DFT results

According to PET-OMat-S (machine-learned potential), InAlPSb (space group Pmm2) (+1.2% strain applied along the [001] axis) has an average volume per atom of 28.1 A^3/atom.